Simulation summary

When a neutral P-on-Ti antisite in cubic Ti4P3 in I-43d (28-atom host supercell, P-rich regime) is calculated with hybrid DFT (HSE06) (remark: doubtful: it includes the strain energy of another functional's geometry), the formation enthalpy is 0.80 eV.
When the (010) surface of Fe3Pt2Ni in C2/m (7.9 Å film) is calculated with DFT (PBEsol), the electronic density of states near the Fermi level (within about 0.2 eV) is 0.756 states/eV per atom, the spin polarization near the Fermi level is -65.12 % and the maximum site-projected spin moment is 3.038 μ_B.
When a neutral Ge vacancy (4-fold site) in tetragonal Sr2Ir4AlGe3 in P-4m2 (relative to the pure elements, supercell of 30 atoms) is calculated with DFT (PBEsol), the formation enthalpy is 2.88 eV.
When Pb replacing As (4-fold site) in monoclinic CdAs4 in P2_1/c (1 out of 24) is calculated with r2SCAN+SOC, the electronic density of states near the Fermi level (within about 0.4 eV) is 0.116 states/eV per atom.
When a neutral Ag vacancy (site 5 of 7) in PtPdAg14 in Amm2 (32-atom cell, from the pure elements) is calculated with DFT (PBEsol), the formation enthalpy is 1.29 eV.
When a nanosheet of rhombohedral CaMgSbI in R-3m (layer number N = 1) is calculated with r2SCAN+D3(BJ), the cleavage energy E_cl is 0.18 J/m².
We ran DFT (PBEsol) on Mg2HgSe3 in Cc and found that its volume is 27.0 Å3/atom.
When Zn replacing Cu in tetragonal Ti2Pt2NiCuAl2 in P-4m2 (1 out of 4) is calculated with BEEF-vdW, the electronic density of states near the Fermi level (within about 0.4 eV) is 0.599 states/eV per atom.